DFT results

DFT (r2SCAN) gives AlCo₂Dy₆ [Immm, no. 71] a M_tot (excl. 4f) of 0.00 μB per formula unit.
DFT (r2SCAN) gives Cu₃ErBa₂O₆ [P4/mmm, no. 123] a M_tot (excl. 4f) of 0.00 μB per formula unit.